DFT results

stannite copper cadmium germanium selenide in #121, Sn(Ge) center, 1 out of 8 by r2SCAN meta-GGA -> a-axis lattice constant 5.782 Å, c-axis lattice parameter 11.14 Å, mean dopant–neighbour distance over the 4 closest atoms 2.563 Å, ΔV/V (per-atom volumes) 0.805 %
Ta₂Pd in #129, (0 0 1) slab, 9.3 Å thick by HSE06 hybrid DFT -> calculated VBM–CBM gap 0.00 eV
WZn₆ in #225, Mo(W) center, 1 out of 4 by HSE06 hybrid DFT -> density of states within about 0.4 eV of the Fermi energy 0.451 states/eV per atom
barium magnesium fluoride (BaMgF₄), (010)-oriented film, ca. 7 Å thick by HSE06 hybrid DFT -> ionisation energy 9.80 eV
chalcopyrite cadmium tin arsenide, Zr(Sn) center, 1 out of 8 by r2SCAN meta-GGA -> calculated largest gap near E_F 0.369 eV, calculated E_gap (HOMO-LUMO) 0.369 eV [experiment: undoped CdSnAs2 (chalcopyrite, I-42d): band gap = 0.26 eV (0 K)]
Mg₄SnSb in #123, (1 0 1) slab, 15.7 Å thick by GGA-PBEsol -> density of states within about 0.2 eV of the Fermi energy 0.435 states/eV per atom
MgCd₂ZnTe₄ in #25, neutral Vac(Mg) center, 32-atom supercell by DSH (remark: doubtful) -> net μ_spin per cell 0.250 μ_B, highest spin moment of any atom 0.038 μ_B
ordered Mg₀.₅Zn₀.₅O in #115, neutral Zn(Mg) center, 32-atom supercell by r2SCAN meta-GGA -> mean outward NN displacement Δr around the defect 0.013 Å, largest atomic shift in the host crystal 0.021 Å